DFT results

rVV10 predicts that Pt2CuAl6 (space group P-3m1) has an enthalpy of formation of -0.63 eV per atom.

r²SCAN gives VSb2 (space group I4/mcm) (-3% biaxial strain in the (110) plane) an out-of-plane strain normal to (110) of 1.666 %.

r²SCAN gives NiPt7 (space group Fm-3m) (+2% isotropic strain within the (001) plane) a V/N of 15.0 Å^3/atom.

HSE03 predicts that Ga6LaRh (space group P4/mmm) has a computed bandgap of 0.00 eV.